Calculated properties

Calculations on intermetallic Ti$_2$CrPt$_9$ [#123] with GGA-PBEsol yield a total magnetic moment per atom of 0.26 μB/atom.
With GGA-PBEsol, we obtain for BaMn$_2$F$_6$ (barium manganese fluoride) [#162] (two-up, one-down spin sequence) a maximum spin magnetic moment on a single atom of 4.549 Bohr magnetons and a ΔE vs. the calculation with initially parallel spins of -0.141 meV per Mn atom.
Calculations on intermetallic MnNi$_2$Al$_3$ [#123] with LAK yield a density of electronic states g(E) within roughly 0.4 eV on either side of the Fermi level of 0.447 states/eV per atom and a maximum spin magnetic moment on a single atom of 3.289 Bohr magnetons.
Calculations on intermetallic Hf$_2$Co$_2$Zn [#71] with GGA-PBEsol (remark: doubtful: two programs disagree under PBEsol) yield a n at 589 nm of 3.107, a k at 589 nm of 3.329 and a k at 193 nm of 2.071.
Calculations on intermetallic Y$_3$AuIn$_5$ [#189] with MACE-MPA-0 (machine-learned potential) yield an elastic stiffness coefficient c$_{44}$ of 41.99 GPa, a Poisson's ratio (Hill) of 0.292, an isotropic aggregate V$_P$ of 3.538 km s⁻¹, an isotropic aggregate V$_S$ of 1.917 km s⁻¹ and a Debye temperature from elastic constants of 217.7 K.
Calculations on Ru4O5 [Cmcm] with HSE yield a calculated band gap E$_g$ of 0.00 eV.
Calculations on germanium disulphide [#122] (under biaxial strain of +2% in the (100) plane, other dimensions fixed) with r²SCAN yield an energy relative to the unstrained structure of 4.001 meV atom⁻¹ and an average in-plane stress (tensile positive) of 1.258 GPa.
With GGA-PBEsol, we obtain for H3 Li3 O3 W1 [#146] an elastic stiffness coefficient c$_{33}$ of 71.07 GPa, an elastic stiffness coefficient c$_{44}$ of 16.02 GPa, a Poisson's ratio (Hill) of 0.290, an isotropic aggregate V$_P$ of 4.366 km s⁻¹, an isotropic aggregate V$_S$ of 2.374 km s⁻¹ and a Debye temperature from elastic constants of 367.1 K.
With LDA, we obtain for Mo2 Pt1 Se2 Te4 [#187] ((0001) biaxial strain, ε = +2%) a density of electronic states g(E) within roughly 0.2 eV on either side of the Fermi level of 0.380 states/eV per atom.
With mBJ, we obtain for LuScC3N6 [Cm] a median of the optical transition energies of 7.667 eV.
Calculations on intermetallic TiW$_2$Mo$_4$Al [#160] (+2% uniaxial strain parallel to [0001]) with r²SCAN yield a density of electronic states g(E) within roughly 0.4 eV on either side of the Fermi level of 0.816 states/eV per atom, an energy relative to the unstrained structure of 4.674 meV atom⁻¹ and a uniaxial stress (+ tensile, − compressive) of 4.900 GPa.
Calculations on F1 Ge1 H6 N1 [#160] with PBEsol+D3 yield a m$_e$* of 0.54 m_0.
With HSE, we obtain for Al3B2Sb5 [I-4m2] (-3% biaxial strain in the (001) plane) an a-axis lattice constant of 3.938 Å, a c of 30.27 Å, a ρ$_{calc}$ of 5.034 g/cm³, a mean nearest-neighbour distance of 2.460 Å, a shortest B–neighbor distance in the first coordination shell of 2.332 Å and a longest B–neighbour distance in the first coordination sphere of 2.340 Å.
Calculations on LaPt$_4$Si (lanthanum platinum silicide) [#65] (fixed LaNi$_4$Si cell) with GGA-PBEsol yield a density of electronic states g(E) within roughly 0.2 eV on either side of the Fermi level of 0.416 states/eV per atom.
With GGA-PBEsol, we obtain for C1 Cr1 N1 Ti3 [#38] (all spins aligned parallel) a cell volume per atom of 11.6 A^3/atom.
With r2SCAN+D3(BJ), we obtain for Mg$_2$CdBr$_6$ (magnesium cadmium bromide) [#12] a calculated band gap E$_g$ of 4.00 eV.